{"compound": "NiSi0.5Ge0.5(010)/Si0.5Ge0.5(001) interface with Sn substituted for Ge or Si", "system": "0.81×10¹⁴ cm⁻²", "method": "r²SCAN", "remark": "an idealized interface; this method failed its lab check", "segregation energy (from the interior of Si0.5Ge0.5) [eV]": -0.33, "segregation energy (from the interior of NiSi0.5Ge0.5) [eV]": -0.38, "shift of the electron barrier (doped less clean) [eV]": -0.02}
{"compound": "Pd (111)–orthorhombic perovskite-type SrSnO3 (001) interface", "method": "r2SCAN+rVV10 with HSE06 band edges", "electron barrier [eV]": 0.75}
{"compound": "orthorhombic BaTiO3 (100) covered by tetragonal Co2B (101)", "method": "r2SCAN+rVV10", "remark": "this method failed a lab check: work of separation", "work of separation [J/m²]": 2.09}
{"compound": "a-Al2O3 with a Sb3Al overlayer", "method": "r²SCAN", "remark": "a learned potential made the glass", "work function of the parted electrode [eV]": 4.350, "unrelaxed work of separation [J/m²]": 0.977}
{"compound": "Cmcm BaPd(010) on Pnma SrIn2O4(001)", "method": "r2SCAN+rVV10", "shortest distance across [Å]": 2.56, "interface dipole [eV]": -1.11}
{"compound": "cubic LuN (100) covered by SiC (110) [F-43m]", "method": "r2SCAN+rVV10", "work of separation [J/m²]": 1.35, "shortest distance across [Å]": 1.83, "interface dipole [eV]": 2.10}
{"compound": "Cmc21 Si2N2O(110) on P42/mnm MgTa2O6(101)", "method": "r2SCAN+rVV10 with HSE06 band edges", "valence offset (film less substrate) [eV]": 0.76, "conduction offset (film less substrate) [eV]": 2.97}
{"compound": "hexagonal YSi2 (10-10) contact on cubic GaP (110)", "method": "r2SCAN+rVV10 with HSE06 band edges", "remark": "this method failed a lab check: a barrier's change between two metals on one substrate", "electron barrier [eV]": 1.14, "hole barrier [eV]": 1.08}
{"compound": "cubic AlP (110) covered by hexagonal MoS2 (0001)", "method": "r2SCAN+rVV10", "work of separation [J/m²]": 0.25, "shortest distance across [Å]": 3.32, "interface dipole [eV]": 0.06}
{"compound": "orthorhombic Mg2SiO4 (100) covered by cubic RuAl (100)", "method": "r2SCAN+rVV10", "shortest distance across [Å]": 2.17, "interface dipole [eV]": 1.84}
{"compound": "α-Ga2O3 (0001) contacted by TiP", "method": "r²SCAN", "interface energy [J/m²]": -1.15}
{"compound": "cubic InP (110) covered by monoclinic Nb6C5 (11-1)", "method": "r2SCAN+rVV10", "shortest distance across [Å]": 2.49, "interface dipole [eV]": -1.10}